Task: estimate the PBE result for bismuth iron scandium oxide (Bi₂FeScO₆) [R3].
Answer: enthalpy of formation -1.77 eV per atom

Task: estimate the LDA result for zirconium germanide (ZrGe) [Fm3̄m].
Answer: B0 126 GPa

Q: What does PET-OMat-S (machine-learned potential) give for RuRhCo₂Al₄ intermetallic [Pmm2] (remark: without LO-TO splitting)?
A: The maximum zone-center phonon frequency (no LO-TO splitting) is 379 cm⁻¹.

Q: What does PBE give for GeZrSi2O8 [Amm2] (at 1.5 GPa)?
A: The calculated VBM–CBM gap is 3.26 eV.

Task: estimate the r2SCAN result for tungsten molybdenum nitride (W₅MoN₆) [Imm2].
Answer: unit cell dimension a 2.854 Å, lattice parameter b 17.42 Å, c-axis lattice parameter 5.008 Å, crystal density 14.66 g/cm^3, mean nearest-neighbour distance 2.150 Å and minimum first-shell coordination distance d_min of Mo 2.203 Å

Task: estimate the r2SCAN+rVV10 result for zinc tin oxide (ZnSnO₂) [P4mm].
Answer: calculated minimum direct band gap 2.008 eV

Q: What does LDA give for inverse spinel Zn2SnO4 [Imma]?
A: The atomic volume is 11.3 Å3/atom.

Task: estimate the PET-MAD-S 1.6 (machine-learned potential) result for CdHgAsCl [R3m] (remark: without LO-TO splitting).
Answer: maximum zone-center phonon frequency (no LO-TO splitting) 212 cm⁻¹